{"compound": "Lu4AsTe3", "space_group": "Cmmm", "system": "external pressure of 1 GPa", "method": "r²SCAN", "lattice constant a [Å]": 8.468, "lattice constant b [Å]": 11.88, "lattice constant c [Å]": 4.155, "density [g/cm³]": 9.196, "mean distance to the nearest neighbour [Å]": 2.862, "shortest distance from Te to its first shell of neighbours [Å]": 2.975}
{"compound": "Cs4Cu2PSb", "space_group": "Amm2", "method": "DSH", "computed smallest direct gap [eV]": 2.224}